Computed values

compound  case  theory  remark  segregation energy from the ninth atomic layer to the third atomic layer (between the dimer rows) (negative if favourable) [eV]  segregation energy from the ninth atomic layer to the fourth atomic layer (under a dimer row) (negative if favourable) [eV]
clean Ge(001)-2×1 at an in-plane strain of −3.0%  neutral S atom on Ge's site, in-plane supercell area 1.20 nm²  rev-vdW-DF2//r2SCAN+rVV10  r2SCAN+rVV10 missed its lab check; includes a rearrangement of the surface; the dopant has lost some of that site's bonds  -0.58  -0.98